formula; space group; theory; result
Ag₂K₆IBr₃; C2; DFT-r2SCAN; me* 0.79 m0
Ga₃NPSb; P1; SG4; electronic DOS in a window of about ±0.4 eV centered on the Fermi energy 0.143 states/eV per atom